First-principles data

* near-interface V_O, a-Al₂O₃ on bixbyite In₂O₃(001), 0.0 Å into the bixbyite In2O3 from interface 1: r2SCAN (remark: one site in one model; shallow levels aren't counted) stable charge with the Fermi level at the VBM of bixbyite In2O3 2 e, stable charge with the Fermi level at the CBM of bixbyite In2O3 0.00 e